Calculated properties

- hexagonal AsPdSc (P-62m, no. 189): r2SCAN meta-GGA ρλ product along the least favorable axis 130 ×10⁻¹⁶ Ω m²